Simulation summary

Compound, Method, Remark, Reaction energy with each species adsorbed separately [eV]
elementary step Al(N(CH3)2)(CH3O)* → Al(CH3O)* + N(CH3)2* on Al-terminated D0_23 ZrAl3(110), rev-vdW-DF2, this method puts whole depositions too far uphill, 0.02